DFT results

crystal & space group & system & theory & remark & result & lab value \\
\hline
α-TeO2 & - & neutral O self-interstitial (O(i)), supercell size: 24 atoms, chemical potential limit: O-rich & PBE & doubtful & formation energy 1.3 eV & - \\
CdHgZn3S5(11-20) surface & R3m, no. 160 & 5.9 Å thick & rev-vdW-DF2 & - & ionization potential 5.9 eV & - \\
In2Ga2AlAs5 & R3m & (11-20) surface, 4.2 Å film & PBE & - & ionization potential 5.3 eV & - \\
SiGe & P-6m2, no. 187 & (0001) biaxial strain, ε_∥ = +0.8% & r2SCANh & - & computed widest gap near the Fermi level 1.022 eV; computed gap between filled and empty levels 1.022 eV & Si0.5Ge0.5 (alloy, amorphous): optical gap 1.45 eV (film, hydrogenated a-Si,Ge:H, about 50 at.% Ge, glow discharge, Tauc plot) \\
Sb2SSeI2 & Pmn21, no. 31 & Mg-on-Sb substitution (MgSb) (3-fold site), on 1 of 8 sublattice sites & PBE+D3(BJ) & - & lattice constant a 4.013 Å; lattice constant b 8.671 Å; lattice constant c 10.26 Å; mean distance from the doped site to its 3 nearest neighbours 2.593 Å; change in volume per atom -0.337 % & - \\
Ta2Nb4C3 & Cm & Sn substituting for Ta (site 2 of 2), 1 in 6 & r2SCAN+SOC & doubtful: it includes the strain energy of another functional's geometry & substitution energy 3.0 eV & - \\
ZrVTe8 & P422 & - & SevenNet-l3i5 (machine-learned potential) & - & volume 32 Å³/atom & - \\
Ge2SbGaTe5 & P3m1, no. 156 & neutral Te-on-Ga antisite (TeGa), 36-atom cell, chemical potentials of the pure elements & rev-vdW-DF2 & - & formation energy 0.6 eV & - \\
CoPdNi(11-20) surface & P3m1, no. 156 & 3.9 Å thick & revPBE & - & work function 4.1 eV & - \\
Mg2GeSnN4 & Pc, no. 7 & - & PBEsol & - & electron effective mass 0.20 m_e & - \\
BaLu2Zr & P-6m2, no. 187 & - & PBEsol & - & lattice constant a 3.463 Å; lattice constant c 11.64 Å; density 7.950 g/cm³; mean distance to the nearest neighbour 3.266 Å; shortest distance between two atoms 3.200 Å & - \\
KSbSe2 & P2/c, no. 13 & - & PBE & - & hole mass (harmonic mean over directions) 1.380 m_e & - \\
GeSb2Te4 & - & free-standing 2D crystal & PBE & doubtful & ionization potential 4.5 eV & - \\
CdI2-type CoO2 & - & - & LDA & - & computed band gap 0.0 eV & - \\
CsRbMg2Cl6 & P-6m2, no. 187 & - & PBE+D3(BJ) & - & bulk modulus 17 GPa & - \\
ScSbSTe2 & Cm, no. 8 & - & PBE+D3(BJ) & - & lattice constant a 19.67 Å; lattice constant b 3.972 Å; lattice constant c 7.039 Å; density 5.532 g/cm³; mean distance to the nearest neighbour 2.751 Å; β of the conventional cell 97.53 ° & - \\